Q: What does r2SCAN+rVV10 give for a dangling bond of Ge3≡Ge• type near the Ge(001)/SiO2 interface (0.7 Å into the Ge from interface 1, total charge 0, reaction: Ge• + H2 → Ge-H + H) (remark: one path at one site in one model; not checked against measurements)?
A: The forward activation energy is 1.54 eV, the reverse barrier is 0.05 eV and the reaction energy is 1.49 eV.

Q: What does hybrid DFT (HSE06) give for a regular In-O bond near the interface of amorphous Al2O3 on bixbyite In2O3(001) (0.6 Å into the bixbyite In2O3 from interface 2, total charge 0, reaction: In-O + H2 → In-H + H-O) (remark: one path at one site in one model; not checked against measurements)?
A: The forward activation energy is 1.31 eV, the reverse barrier is 0.08 eV and the reaction energy is 1.23 eV.